* Ge3SeS2 in P21/m: r²SCAN+rVV10 volume 24.8 Å³ per atom
* rhombohedral Cd2TeS in R3m, rhombohedral, (11-20) surface: DFT (r2SCAN) ionization potential 5.52 eV
* orthorhombic Hg2As3P in P2_12_12_1, orthorhombic, (013) surface: DFT (r2SCAN) (remark: may be polar) surface energy 0.40 J/m²
* monoclinic Cu2Nb4O11 in P2_1, monoclinic, temperature: 300: Boltzmann equation in the hybrid HSE06 mean lattice thermal conductivity in HSE06 at 300 K 2.39 W/(m K), lattice thermal conductivity in its worst direction at 300 K by the Boltzmann equation in HSE06 2.12 W/(m K), ratio of the best direction's lattice thermal conductivity to the worst's at 300 K by the Boltzmann equation in HSE06 1.30, mean width of the phonons, as a share of their frequency, in HSE06 at 300 K 2.8 %, share of the lattice thermal conductivity that is tunnelling between modes at 300 K by the Boltzmann equation in HSE06 31.23 %